A Zn atom (bonded to 4 O; 3.92 Å from the defect) at an O vacancy holding one H (charge +1; as H on metal; the missing O was bonded to 4 Zn; nearest metals Zn at 1.9 Å, Zn at 1.9 Å, Zn at 2.0 Å, Zn at 2.5 Å and Zn at 3.5 Å) in amorphous In-Zn mixed oxide with a molar In-to-Zn ratio of 1:2 was studied in LAK on r²SCAN geometries (remark: such values missed their lab check; a learned potential made the glass), where its ⁶⁷Zn quadrupole coupling C_Q (eQV_zz/h) equals 16.5 MHz.
The reaction Si-O + CH3OH → Si-OCH3 + H-O of one molecule with one Si-O bond in organosilicate glass (SiCOH) with CH2 as a quarter of its bridges (modelled as Si32C16O48H32) (at one 1.62 Å bond picked as typical, with the attacked Si bonded to 4 O, and the leaving O to 2 Si at an angle of 128° to the bond, at the transition state) was studied in r²SCAN+rVV10 (remark: the glass is a bond-switching model), where its Si(attacked)–O(leaving) distance equals 2.14 Å, its internuclear distance r between the attacked silicon and the oxygen of the attacking molecule equals 1.69 Å, its O(molecule)–H(transferred) distance equals 1.72 Å and its distance of the transferred hydrogen atom from the leaving oxygen atom equals 0.98 Å.
Within r²SCAN+rVV10, a 3-atom Ni cluster on α-cristobalite SiO2(101) with 2.4 OSiMe3 and 2.4 OH per nm² (lowest heaped or upright form) (remark: may include a change of the surface itself; an atom lies within the surface) is found to have a smallest Ni-Ni separation within the cluster of 2.19 Å, a shortest distance to a surface H atom of 1.81 Å, a sum of the Bader charges of the cluster atoms of 0.25 e, a cluster net spin magnetic moment from Hirshfeld analysis of 2.1 Bohr magnetons and an E_adh (vs. isolated cluster at its as-adsorbed geometry, positive if bound) of 2.29 eV.
Potassium substituting for silicon in β-Si3N4 was studied in DD-RSH-CAM, where its shortest K–N separation, defect charge +1 equals 2.48 Å, its off-center distance of the K dopant, charge state +1 equals 2.38 Å, its shortest K–N separation, defect charge 0 equals 2.48 Å and its off-center distance of the K dopant, charge state 0 equals 2.35 Å.
Ru(acac)2(CO)2 adsorbed on Ru(10-15) precovered with 10.6 B per nm² (1.69 nm² cell, acac: acetylacetonate) was studied in RPBE//rev-vdW-DF2 (remark: the same calculation in rev-vdW-DF2 missed its lab check on clean surfaces; the surface itself rearranges; the search may have missed a lower arrangement of the layer), where its chemisorption or physisorption energy (negative if bound) equals -0.05 eV.
Al on W's site beside a vacancy of Se in free-standing monolayer 2H-WSe2 was studied in rev-vdW-DF2 (remark: not checked against measurements), where its formation energy when neutral (from fcc Al, bcc W and solid Se) equals 4.05 eV.
ion-pair production in the gas phase (e + Mn(NH2)(CO)3 → CO⁺ + Mn(NH2)(CO)2⁻ + e) was studied in r²SCAN-D4//ωB97X-D3(BJ) (remark: not checked against measurements; the double hybrid and the other functionals disagree; a ground state's spin is unsure), where its thermochemical threshold E_th(0 K) equals 14.24 eV.
Within PBEsol ΔSCF on HSE06+D3(BJ) geometries, a Mo atom (bonded to 5 S at 2.35 to 2.39 Å; 4.1 Å from the defect's centre; 3.0 Å into the monolayer MoS2 from the other interface) at an S vacancy with added 2 F (charge -1; spin moment 1 μB; 0.7 Å into the monolayer MoS2 from the interface) in a stack of amorphous SiO2 on single-layer MoS2 (remark: atoms' shifts narrowly missed their lab check; one small model of the interface; the mean of any spin-split line; includes a wider rearrangement of the stack; atoms move off their sites) is found to have a Mo 3d core-level binding energy shift, referenced to the mean line inside monolayer MoS2 without the defect of -0.70 eV.
carbon-doped Hf0.5Zr0.5O2, monoclinic P21/c polymorph, 1.56% anion-site substitution, 1.56% of O sites vacant as compensation (no applied stress, one SQS realization with cell contents Hf16Zr16CO62) was studied in HSE06 (remark: not checked against measurements), where its average high-frequency dielectric constant ε_∞ equals 4.49.
SiCl4 on Si-terminated IrSi(011) (cell axes b < a < c) pre-covered with 5.1 F/nm² (slab cell with a surface area of 1.57 nm²) was studied in rev-vdW-DF2, where its net Bader charge of the adsorbate equals 0.07 e, its Δφ on adsorption equals -0.35 eV and its highest adsorbate normal-mode frequency (harmonic approximation) equals 603 1/cm.
Within DD-PBE0 on HSE06 geometries, Ge on C's site next to O on C's site in C (space group Fd-3m) (charge +1, spin 1/2, about Cs symmetry, nucleus: C with 4 C at 1.50 to 1.55 Å, 1.5 Å from the atom with the most spin) is found to have a carbon-13 contact hyperfine coupling of -22.1 MHz, a dipolar part of the ¹³C hyperfine interaction, (A∥ − A_iso)/2 of -0.87 MHz and a Voronoi spin population of the atom of -0.005 electrons.
Within ωB97M-V//ωB97X-D3(BJ), the gas-phase ligand exchange Rh(CH2CHCH2)3 + Zn(C2H5)2 → Rh(CH2CHCH2)2(C2H5) + Zn(CH2CHCH2)(C2H5) (remark: not checked against measurements; the saddle lies below the separated products; part of the path wasn't followed, so the barrier may be higher; a lower saddle may exist) is found to have a ΔH‡(298 K) relative to separated reactants on the singlet surface of 33.3 kJ mol⁻¹.
Within HSE06, magnesium substituting for aluminum adjacent to a copper interstitial in sapphire (Al2O3) (charge +1, spin 1/2, about C1 symmetry, nucleus: Cu with 6 O at 1.94 to 2.09 Å, 1 Mg at 2.20 Å and 1 Al at 2.26 Å, part of the defect and with the most spin) (remark: transition-metal guests' couplings missed their lab check; much of the isotropic part may be the PAW potential's error; the orbital term is left out, and may be large) is found to have a copper-63 isotropic hyperfine parameter of -288 MHz.
Ge-Ge bond breaking by HF in aqueous germanium etching (cluster model Ge(GeH3)(OH)F-GeH3) (with 3 extra explicit water molecules and 1 M etchant, via an associative route other than the lowest route identified) was studied in ωB97M-V/C-PCM//B3LYP-D4 (remark: this method missed its lab check; ωB97M-V's barriers for Ge and SiGe are far above those from measured etch rates), where its free energy of activation ΔG_act (25 °C, max. rise from reactants or any prior minimum) equals 148.6 kJ mol⁻¹.
Within r²SCAN, an O atom (neighbours In at 2.12 Å (which has 5 O), In at 2.16 Å (5 O), In at 2.27 Å (5 O), In at 2.34 Å (4 O); 3.14 Å from the defect) at an O vacancy with one H 2.3 Å away (charge -1; as H on metal; the missing O was bonded to 4 In; the metals nearest to the vacant site are Ga at 1.6 Å, In at 2.2 Å, In at 2.3 Å, In at 2.6 Å and In at 3.7 Å) in amorphous In-Ga mixed oxide with a molar In-to-Ga ratio of 3:1 (remark: not checked against measurements; a learned potential made the glass; it may ionize in a larger cell; metals trap two of the electrons, and in HSE06 such forms are almost never as stable as charge +1; without the cell's charged background, about 0.2 eV higher per unit of positive charge; with the core hole its sign may differ) is found to have an O 1s XPS binding energy shift (initial-state approximation) referenced to the mean of all O sites in the defect-free film of 0.30 eV and a change in the atom's initial-state O 1s binding energy on introducing the defect of 0.45 eV.
Within r²SCAN, an O atom (bonded to 3 In and 1 Zn; 2.94 Å from the defect) at an O vacancy (charge 0; the missing O was bonded to 3 In and 1 Ga; nearest metals In at 1.5 Å, Ga at 1.8 Å, In at 2.3 Å, In at 2.4 Å and Zn at 3.0 Å) in amorphous InGaZnO_x (In/Ga/Zn molar ratio 3/1/2) (remark: such values missed their lab check; a learned potential made the glass; it may ionize in a larger cell; the sign means little, as η is near 1) is found to have a nuclear quadrupole coupling constant C_Q of ¹⁷O of -2.30 MHz and an asymmetry η_Q of the quadrupole coupling tensor of 0.91.
Within HSE06, Hf_Si near the HfO2/Si(001) interface (2.7 Å into the Si from interface 2, the lower (001) face of Si against HfO2, at a site bonded to 4 Si) (remark: one site in one model; one charge is only metastable; not converged with the cell's size) is found to have a thermodynamic transition level ε(+1/0) relative to the Si valence band maximum of -0.07 eV, a distance of the (+1/0) trap level below E_C of Si of 1.19 eV, a trap energy E_T − E_V for the +1/0 transition, with respect to the a-HfO2 valence band of 2.77 eV, a CTL (+1/0) depth below the a-HfO2 CBM of 2.78 eV, a thermodynamic transition level ε(0/-1) relative to the Si valence band maximum of 1.34 eV and a distance of the (0/-1) trap level below E_C of Si of -0.22 eV.
An O atom (bonded to 1 In and 2 Ga; 2.74 Å from the defect) at interstitial H (charge +1; as a hydroxyl; nearest metals Ga at 2.6 Å, In at 2.6 Å, In at 2.8 Å, In at 3.0 Å and In at 3.3 Å) in amorphous InGaZnO_x (In/Ga/Zn molar ratio 4/1/1) was studied in r²SCAN (remark: such values missed their lab check; a learned potential made the glass; the structure isn't a minimum in HSE06; includes a lasting rearrangement of the glass), where its nuclear quadrupole coupling constant C_Q of ¹⁷O equals 6.80 MHz and its asymmetry η_Q of the quadrupole coupling tensor equals 0.24.
An O atom (neighbours Ga at 1.83 Å (which has 4 O), Ga at 1.84 Å (4 O), Zn at 2.13 Å (4 O); 3.5 Å from the defect) at an O vacancy (charge +2; the missing O was bonded to 1 Ga and 2 Zn; nearest metals Ga at 1.9 Å, Zn at 2.6 Å, Zn at 3.0 Å, Ga at 3.0 Å and Zn at 3.6 Å) in amorphous Ga-Zn mixed oxide with a molar Ga-to-Zn ratio of 1:2 was studied in r²SCAN (remark: not checked against measurements; a learned potential made the glass; without the cell's charged background, about 0.2 eV higher per unit of positive charge; with the core hole its sign may differ), where its O 1s XPS binding energy shift (initial-state approximation) referenced to the mean of all O sites in the defect-free film equals -0.49 eV and its change in the atom's initial-state O 1s binding energy on introducing the defect equals -0.83 eV.
WO2(OH)–OWO2OH + H3O⁺(aq) (W–O acid hydrolysis, WO3 cluster model) (explicit solvation by 6 extra waters, 1 molar etchant, hydrolytic mechanism) was studied in LC-ωPBE-D3(BJ)/SMD//B3LYP-D4 (remark: this method missed its lab check; the change with temperature is unreliable; the metal has fewer neighbors than in many solids, so may react far more easily than its film; the metal may hold too few waters; ωB97M-V's barriers on metals are below measured ones; forms with a further bridge, which can be much lower, were left out), where its per-bond log10 TST rate (rate in s⁻¹) for 1 M etchant at T = 80 °C equals 5.1 and its per-bond log10 TST rate (rate in s⁻¹) for 1 M etchant at T = 160 °C equals 6.5.
Aluminum substituting for silicon adjacent to silicon on the carbon site in 4H-SiC (4H polytype, charge +1, on the Si site with 4 C at 1.88 to 1.89 Å and the C site with 4 Si at 1.89 Å, atom: Al with 4 C at 1.92 to 2.25 Å and 4 Si at 2.47 to 2.57 Å, part of the defect) was studied in r²SCAN ΔSCF (remark: such values missed their lab check, which had only other elements), where its Al 2p core-level binding energy shift relative to substitutional Al on the Si site in charge state -1 equals 1.68 eV, its initial-state term of ΔE_B(Al 2p) (reference: Al on the Si site, defect charge -1) equals 1.77 eV and its final-state relaxation contribution to the Al 2p BE shift (reference: Al on the Si sublattice at charge -1) equals -0.09 eV.
Within PBEsol, adsorbed I* on the (100) facet of cubic Cu (space group Fm-3m, cubic) (stepped (9 -1 1) surface without reconstruction, 11.4 Å terraces, step edges parallel to [011], one I for every 7.6 Å of step, at the terrace center and 2-fold coordinated by terrace Cu) is found to have a height h above the ideal (unrelaxed) terrace of 2.21 Å and a minimum I-Cu distance of 2.55 Å.
An O atom (neighbours In at 2.08 Å (which has 5 O), In at 2.18 Å (6 O), In at 2.18 Å (6 O), In at 2.25 Å (6 O)) in amorphous In-Ga mixed oxide with a molar In-to-Ga ratio of 2:1 (pristine, quenched model 4, 1 eV broadening, energies calibrated against the measured ZnO peak) was studied in LAK with a full core hole on r²SCAN geometries (remark: not checked against measurements; a learned potential made the glass), where its O K-edge absorption intensity at the top of peak 1 of 2 (as a cross section) equals 1.10 Mb and its cross section at the 2nd of 2 maxima in the O K-edge NEXAFS equals 0.94 Mb.
Within LAK on r²SCAN geometries, an O atom (bonded to 1 In and 2 Ga; 2.75 Å from the defect) at an O vacancy with one H 2.5 Å away (charge -1; as H on metal; the missing O was bonded to 3 In; the metals nearest to the vacant site are In at 1.6 Å, In at 1.9 Å, In at 2.2 Å, Ga at 3.2 Å and In at 3.5 Å) in amorphous In-Ga mixed oxide with a molar In-to-Ga ratio of 1:1 (remark: such values missed their lab check; a learned potential made the glass; metals trap two of the electrons, and in HSE06 such forms are almost never as stable as charge +1) is found to have a nuclear quadrupole coupling constant C_Q of ¹⁷O of 5.59 MHz.